| compound | space group | case | theory | remark | result |
|---|---|---|---|---|---|
| ferroelectric LiNbO3 | R3c, no. 161 | Ge_Nb | r²SCAN | - | nearest-neighbour Ge–O distance, charge state +3 1.74 angstrom; displacement of Ge from the lattice site in charge state +3 0.71 angstrom; nearest-neighbour Ge–O distance, charge state -1 1.86 angstrom; displacement of Ge from the lattice site in charge state -1 0.05 angstrom |
| cubic SrTiO3 | Pm-3m | Ge on Sr's site | HSE06 | - | nearest-neighbour Ge–O distance, charge state +2 1.83 angstrom; displacement of Ge from the lattice site in charge state +2 1.20 angstrom; nearest-neighbour Ge–O distance, charge state 0 1.99 angstrom; displacement of Ge from the lattice site in charge state 0 0.76 angstrom |
| Zn2SnO4 | P4122 | Ge on Sn's site | r²SCAN | - | nearest-neighbour Ge–O distance, charge state 0 1.89 angstrom; displacement of Ge from the lattice site in charge state 0 0.02 angstrom |
| zircon (ZrSiO4) | - | Ge_Si | HSE06 | this charge state isn't settled | nearest-neighbour Ge–O distance, charge state 0 1.72 angstrom; displacement of Ge from the lattice site in charge state 0 0.00 angstrom; nearest-neighbour Ge–O distance, charge state -2 1.92 angstrom; displacement of Ge from the lattice site in charge state -2 0.47 angstrom |